Relaxed structures from a DFT study of the reaction SiMe3(NMe2) → SiMe3* + NMe2* (dissociative adsorption) on bare Ni(111)

They can include metastable forms and reference structures, such as a clean host or a free molecule. Learned potentials proposed many of the starting structures, and made any amorphous part.

A slab (C5H15NNi64Si, net moment 49.8 μB), relaxed in r2SCAN+rVV10 with the first 32 atoms held:
86
Lattice="9.8011 0 0 -4.9006 8.488 0 0 0 25" pbc="T T F"
Ni 0 1.415 6
Ni 2.45 1.415 6
Ni 4.901 1.415 6
Ni 7.351 1.415 6
Ni -1.225 3.537 6
Ni 1.225 3.537 6
Ni 3.675 3.537 6
Ni 6.126 3.537 6
Ni -2.45 5.659 6
Ni 0 5.659 6
Ni 2.45 5.659 6
Ni 4.901 5.659 6
Ni -3.675 7.781 6
Ni -1.225 7.781 6
Ni 1.225 7.781 6
Ni 3.675 7.781 6
Ni 1.225 0.707 8.001
Ni 3.675 0.707 8.001
Ni 6.126 0.707 8.001
Ni 8.576 0.707 8.001
Ni 0 2.829 8.001
Ni 2.45 2.829 8.001
Ni 4.901 2.829 8.001
Ni 7.351 2.829 8.001
Ni -1.225 4.951 8.001
Ni 1.225 4.951 8.001
Ni 3.675 4.951 8.001
Ni 6.126 4.951 8.001
Ni -2.45 7.073 8.001
Ni 0 7.073 8.001
Ni 2.45 7.073 8.001
Ni 4.901 7.073 8.001
Ni 2.466 0.002 10.008
Ni -1.211 2.123 9.98
Ni 1.256 2.115 10.029
Ni 3.666 2.12 10.006
Ni 6.122 2.114 9.986
Ni -2.438 4.247 9.98
Ni 0.011 4.244 9.989
Ni 2.453 4.244 9.988
Ni 4.901 4.235 9.982
Ni -3.674 6.361 9.993
Ni -1.21 6.386 10.03
Ni 1.233 6.357 9.988
Ni 3.677 6.361 9.986
Ni -4.898 8.482 9.993
Ni -0.002 8.472 10.006
Ni 2.448 8.483 9.982
Ni 4.959 1.44 11.949
Ni -0.011 1.421 11.962
Ni 7.371 1.42 11.96
Ni -1.217 3.533 11.97
Ni 1.236 3.531 11.981
Ni 3.678 3.545 11.965
Ni 6.148 3.539 11.961
Ni -2.442 5.633 11.963
Ni 4.896 5.639 11.978
Ni 0.009 5.658 11.981
Ni 2.463 5.657 12.017
Ni -3.721 7.745 11.952
Ni 1.241 7.765 11.963
Ni 3.664 7.775 11.977
Ni 2.455 1.39 12.109
Ni -1.237 7.782 12.109
N 3.048 0.336 13.651
H -3.7 7.759 13.923
H 4.879 1.391 13.995
Si 2.742 5.825 14.249
C 4.05 0.914 14.546
C -2.883 8.229 14.504
H 5.217 5.429 14.613
H 3.653 8.165 14.585
H 4.322 3.92 14.723
H 1.9 8.154 14.72
H 0.323 5.454 14.814
H 1.209 3.931 14.859
C 4.282 4.984 14.969
C 2.802 7.584 14.956
H 1.547 0.503 15.14
C 1.273 4.994 15.107
H -2.459 7.441 15.14
H 4.493 0.14 15.186
H 3.602 1.685 15.186
H 2.891 7.519 16.048
H 4.258 5.082 16.062
H 1.382 5.089 16.194
